We ran LDA on monoclinic C2Br3N (P2_1/c, monoclinic) (at 1.5 GPa) (remark: doubtful) and found that its hole mass (harmonic mean over directions) is 3.138 m_e.